DFT results

[r2SCAN] NbVCr(110) surface (Imma), outermost layer half a layer of VCr, subsurface Nb: work function φ = 4.12 eV
[r2SCAN+U] Sr2MnSi2O7(110) surface (P-42_1m), outermost layer Sr, subsurface 2 O, from the bulk band edges: IP = 4.21 eV